shorted thin-film capacitor of wurtzite-structured AlN(0001) with O-terminated IrO2(101) as top and bottom electrodes, 8 cation planes thick, rutile IrO2 strained to fit the film, single domain, polarized from bottom to top, with one N moved from the film's outermost layer into the electrode at the bottom interface, one per 50 Å², neutral cell by r2SCAN+rVV10 (remark: not checked against measurements; an electrode reconstructed; the vacancy moved or changed its form; the defect is spread over several sites) => distance of the closest oxygen atom from the vacancy site in the optimised geometry 0.12 Å, distance of the closest nitrogen atom from the vacancy site in the optimised geometry 2.57 Å, distance of the closest iridium atom from the vacancy site in the optimised geometry 1.92 Å, distance of the closest aluminum atom from the vacancy site in the optimised geometry 2.00 Å, distance from the moved N to the nearest O (after relaxation) 2.45 Å, distance from the moved N to the nearest Ir (after relaxation) 1.88 Å